First-principles data

B diffusion in a-SiO2 model G along Si⁴⁺–O–Si⁴⁺ linkage 1 (∠Si–O–Si = 117°)
functional: HSE06 (CP2K, on relaxed structures, arrangements: 3, mesh: 1, test path: True)
diffusion barrier: 1.48 eV